Simulation summary

monoclinic RhCo (001) surface [C2/m], film thickness 8.6 Å by GGA-PBEsol (remark: doubtful) -> net magnetic moment μ 1.23 μB per atom
monoclinic InAl₄PAs₄ [Cm], silicon replacing phosphorus, 1 in every 5 substituted by HSE -> calculated maximum bandgap in the neighbourhood of the Fermi energy 1.873 eV, calculated E_LUMO − E_HOMO 0.000 eV
cubic K₂SCl₆ [Fm3̄m] by GGA-PBEsol -> mean clamped-ion dielectric constant 3.899, long-wavelength refractive index n∞ averaged over polarisation directions 1.975, ne − no 0.000
tetragonal Sc₂BiO (100) surface [P4/nmm], film thickness 10.5 Å by HSE -> work function φ 3.18 eV
tetragonal BaPdAlSi₂ (100) surface [I4̄m2], film thickness 8.6 Å by PET-OMAD-S (machine-learned potential) -> γ_surf 0.89 J/m2
cubic HfIrCu₄ [F4̄3m], gold replacing iridium, 1 in every 4 substituted by SOGGA -> electronic density of states near the Fermi level (within about 0.4 eV) 0.531 states/eV per atom
tetragonal RuRh₃ (100) surface [I4/mmm], film thickness 5.7 Å by GGA-PBEsol -> work function φ 5.05 eV
monoclinic Ba₅SrPd₄Cd₄ [C2/m] by PET-OMat-S (machine-learned potential) -> incompressibility 28 GPa
BaFe2Si2 [I4/mmm], (101) surface, 11.4 Å film by PET-OMat-S (machine-learned potential) -> γ_surf 1.18 J/m2
V6WMo [Amm2], Fe substituting for Mo, 1 in 4 by GGA-PBEsol -> substitution energy E_sub -0.27 eV
TiAu2 [I4/mmm], (101) surface, 15.8 Å film by WC (remark: doubtful: it includes the strain energy of another functional's geometry) -> γ_surf 2.09 J/m2
orthorhombic Y₅Co₂Si [Fmmm], copper replacing cobalt (site 1 of 2), 1 in every 8 substituted by MACE-MPA-0 (machine-learned potential) -> substitution energy E_sub 0.07 eV
hexagonal Zr₃Ti₂Ir₃ [P6₃/mcm], iron replacing iridium, 8.33% Fe doping by r2SCAN-L -> electronic density of states near the Fermi level (within about 0.4 eV) 1.002 states/eV per atom
MnPt2Sn4 [R-3m] by GGA-PBEsol -> incompressibility 102 GPa
tetragonal MnPt₄PdAs [P4/mmm], chromium replacing manganese, 1 in every 4 substituted by GGA-PBEsol -> substitution energy E_sub 0.53 eV
monoclinic Sc₂CuGe₂ (010) surface [C2/m], film thickness 8.1 Å by rev-vdW-DF2 (remark: doubtful: it includes the strain energy of another functional's geometry) -> γ_surf 1.71 J/m2
monoclinic GaAlPSb [Cm] by GGA-PBEsol -> E_f -0.24 eV/atom
SrHOCl [P63mc], (11-20) surface, 8.2 Å film by r²SCAN -> calculated direct band gap 4.926 eV
cubic BaSrLaFeO₆ [F4̄3m] by HLE16 (remark: not the ground state; doubtful) -> mh* (harmonic average over directions) 2.237 m₀
Ta₂S₃, (110) thin film, ca. 11 Å thick, outermost tantalum exchanged for molybdenum by HSE -> net magnetic moment μ 0.05 μB per atom
YbCuSb [P63/mmc] by GGA-PBEsol (remark: doubtful: the average over energy may be far from the value at the Fermi level itself, and can even change the other way) -> electronic density of states near the Fermi level (within about 0.4 eV) 3.917 states/eV per atom
orthorhombic YNbN₂ (100) surface [Pnma], film thickness 14.0 Å by AM05 -> calculated band gap 0.00 eV
trigonal La₃Co₂In₄ [P3], zinc replacing indium (next to 3 In and 6 La), 1 in every 12 substituted by LDA (remark: doubtful: it includes the strain energy of another functional's geometry) -> substitution energy E_sub 0.24 eV
L12 TaRh₃ [Pm3̄m], copper replacing tantalum, 1 in every 8 substituted by r²SCAN -> substitution energy E_sub 3.07 eV
tetragonal YRh₂GaSi [P4/nmm] by HISS -> electronic density of states near the Fermi level (within about 0.4 eV) 0.430 states/eV per atom
scheelite ZrGeO₄, lanthanum replacing zirconium, 1 in every 4 substituted by r²SCAN -> cell length a 4.938 angstrom, lattice parameter c 10.95 angstrom, mean dopant-site bond length (CN = 8) 2.433 angstrom, ΔV_atom/V_atom 6.163 %
Hf6Sn2Ge [P-62m], (10-10) surface, 6.5 Å film by HSE -> calculated band gap 0.00 eV
tetragonal Nb₂Si₂BiSb [P4mm] by TPSS -> calculated band gap 0.00 eV
sulvanite-type Cu₃VTe₄ [P4̄3m], titanium replacing vanadium, 1 in every 4 substituted by HSE (remark: doubtful: it includes the strain energy of another functional's geometry) -> substitution energy E_sub -0.68 eV
trigonal IrCo₄Ni₃ (112̄0) surface [P3m1], film thickness 6.3 Å by HSE -> calculated band gap 0.00 eV
Y2Cu2GeSn [P3m1], (11-20) surface, 4.4 Å film by HISS -> calculated direct band gap 0.420 eV
trigonal HfTaS₂Te₂ [P3m1], neutral native tantalum interstitial, 24-site supercell, all Δμ = 0 relative to the elemental phases by r2SCAN+D3(BJ) -> E_form 0.41 eV